Crystal & Symmetry & System & Method & Lowest zone-center optical phonon frequency (negative if imaginary) [cm-1] \\
\hline
CdZn$_{3}$S$_{2}$Se$_{2}$ & R3m, no. 160 & - & MACE-MPA-0 (machine-learned potential) & 37.22 \\
NbBi & I41md & -1.6% biaxial strain in the (001) plane & DFT-LDA & 86.14 \\